First-principles data

formula & case & functional & remark & result \\
\hline
Cu-for-Sc substitution at the CSL interface of Al3Sc(111) and Ti-terminated TiN(111) & one solute per 0.87 nm² of interface, lattice-matched at 1:4 surface cells with a 0° twist, mismatch strain of -3.4% and -3.4% taken up by TiN & r2SCAN meta-GGA & not checked against measurements; an idealized interface, with no sites tried inside the TiN; the conductor would break within itself first & E_seg at the TiN fracture surface vs. a bulk Al3Sc substitutional site (negative = bound) 0.25 eV \\
Sc substituting for Al at the coincidence interface of Al3Sc(111) with two sheets of graphene & one antisite atom per 0.87 nm², matched at 3:16 surface cells, rotated by 30°, graphene strained by 1.8% and 1.8% & r2SCAN+rVV10 & not checked against measurements; an idealized interface, with no sites tried inside the graphene & fracture-surface segregation energy of an antisite atom in Al3Sc, from a bulk substitutional site to the Al3Sc fracture surface, negative if bound -0.63 eV \\
Cl substituting for Sc at the coincidence interface of Al3Sc(111) with N-terminated WC-type TaN(0001) & one solute per 0.87 nm² of interface, lattice-matched at 1:4 surface cells with a 0° twist, mismatch strain of -1.6% and -1.6% taken up by TaN & r2SCAN meta-GGA & not checked against measurements; an idealized interface, with no sites tried inside the TaN; the conductor would break within itself first; the fracture surfaces are metastable & E_seg^FS, substitutional solute from bulk Al3Sc to the Al3Sc fracture surface (negative = bound) -3.27 eV \\
Si substituting for Sc at the coincidence interface of Al3Sc(111) with Ru(0001) & one solute atom per 0.87 nm², matched at 3:13 surface cells, rotated by 16.1°, Ru strained by 2.7% and 2.7% & r2SCAN meta-GGA & not checked against measurements; an idealized interface, with no sites tried inside the Ru; the conductor would break within itself first & free-surface segregation energy from a substitutional site in bulk Al3Sc (negative if bound) (solute on the Ru fracture surface) -2.09 eV \\
Cu_Sc at the Al3Sc(111)/α-quartz SiO2(0001) coincidence interface with O-terminated SiO2 & one solute per 0.87 nm² of interface, lattice-matched at 3:4 surface cells with a 30° twist, mismatch strain of 1.7% and 1.7% taken up by SiO2 & r2SCAN meta-GGA & not checked against measurements; an idealized interface, with no sites tried inside the SiO2; the partner has distorted; a lower structure may exist; the conductor would break within itself first; the fracture surfaces are metastable; the bare oxygen-rich face may have a lower form & E_seg^FS, substitutional solute from bulk Al3Sc to the Al3Sc fracture surface (negative = bound) -1.81 eV \\
S substituting for Sc at the coincidence interface of Al3Sc(111) with Si-terminated 3C-SiC(111) & one solute per 1.16 nm² of interface, lattice-matched at 4:13 surface cells with a 13.9° twist, mismatch strain of 4.1% and 4.1% taken up by SiC & r2SCAN meta-GGA & not checked against measurements; an idealized interface, with no sites tried inside the SiC; the conductor would break within itself first; includes a transfer of charge that parted faces wouldn't have & E_seg at the SiC fracture surface vs. a bulk Al3Sc substitutional site (negative = bound) -2.27 eV \\